Simulation summary

| crystal | symmetry | system | method | remark | result | measured |
|---|---|---|---|---|---|---|
| YScAlN3 | Imm2 | - | PBEsol | - | harmonic average of the effective mass of holes over crystal directions 0.388 m0 | - |
| Cu2ScGaO4 | P-3m1 | - | PBE | - | lowest zone-center optical phonon frequency (negative if imaginary) 50.12 1/cm; average electronic part of the relative permittivity 5.904; directionally averaged long-wavelength refractive index 2.430 | - |
| Y2HfSiO7 | Cm | +0.5% uniaxial strain along [001] | PBE | doubtful | harmonic average of the effective mass of holes over crystal directions 1.686 m0 | - |
| Ta3NbC4 | Cmmm | +2% biaxial strain in the (001) plane | PBEsol | - | mean atomic volume 11.3 A^3/atom | - |
| BaSrTi2Se6 | P4/mmm | at 8 GPa | MACE-MPA-0 (machine-learned potential) | - | mean atomic volume 22.7 A^3/atom | - |
| ZrTi4N5 | C2/m | - | PBE | - | N(E) within ~0.2 eV of EF 0.409 states/eV per atom | - |
| ScIn2AlN4 | P3m1 | on the lattice of ScIn2GaN4 | r2SCAN | without LO-TO splitting | highest optical phonon frequency at Γ 729 1/cm | - |
| Al2SeS | P-6m2 | on the lattice of Ga2SeS | PBE+D3(BJ) | - | stiffness matrix element C33 46.34 GPa; stiffness matrix element C44 11.73 GPa; VRH Poisson's ratio 0.248 | - |
| fluorite-type SrCl2 | Fm-3m | - | PBE | - | E_f -2.55 eV per atom | formation enthalpy = -828.4 kJ/mol, or -2.862 eV/atom (298 K) |
| CaV2As2 | P-3m1 | - | PBE | - | length of lattice vector a 3.944 Å; unit cell dimension c 7.307 Å; crystal density 4.922 g/cm^3; average nearest-neighbour interatomic distance 2.586 Å; shortest Ca–neighbor distance in the first coordination shell 2.966 Å; maximum first-shell bond length around calcium 2.966 Å | - |
| Ni2AlAs | Pmn21 | - | MACE-MPA-0 (machine-learned potential) | without LO-TO splitting | highest optical phonon frequency at Γ 313 1/cm | - |
| Mn2NiCo | Pmm2 | - | PET-OMat-S (machine-learned potential) | - | lowest zone-center optical phonon frequency (negative if imaginary) 138.8 1/cm | - |
| high-temperature clinoenstatite (MgSiO3) | - | - | PBEsol | - | ΔE (vs. C2/m phase) -184.8 meV atom⁻¹ | - |
| Sn3SiSe8 | Immm | - | PBE | - | E_f -0.11 eV per atom | - |
| C | - | sheet | PBE | - | lowest zone-center optical phonon frequency (negative if imaginary) 874.7 1/cm | - |
| Li2TaNbO6 | C2 | -1% uniaxial strain along [010] | PBEsol | - | maximum first-shell bond length around niobium 2.023 Å; mean ε_trans 0.101 % | - |